Ni3Se2(10-11)/ZrSi2(010) / r2SCAN+rVV10 / work of separation 2.34 J/m² / shortest distance across 2.25 Å